Computed values

amorphous InGaZnO4 quenched at 270 K/ps, O atom (bonded to 1 In, 2 Ga and 1 Zn at 1.92 to 2.15 Å), quenched, defect-free, sample ID 4 / LAK on r2SCAN geometries (remark: such values missed their lab check; a learned potential made the glass) / ¹⁷O quadrupole coupling constant (C_Q) -1.33 MHz